Calculated properties

monoclinic Sr₆TeSe₃S₂ [No. 12] was studied in r2SCAN and r2SCAN+rVV10, where its highest infrared-active longitudinal optical mode frequency equals 245 1/cm.

monoclinic Ba₂ZnB₂O₆ [No. 12] was studied in r2SCAN meta-GGA, where its highest infrared-active longitudinal optical mode frequency equals 1331 1/cm.

CaAgSb [P63mc] was studied in r2SCAN and r2SCAN+rVV10, where its highest infrared-active longitudinal optical mode frequency equals 199 1/cm.

Within r2SCAN and r2SCAN+rVV10, rhombohedral YLaBa₃S₆ [No. 167] is found to have a highest infrared-active longitudinal optical mode frequency of 316 1/cm.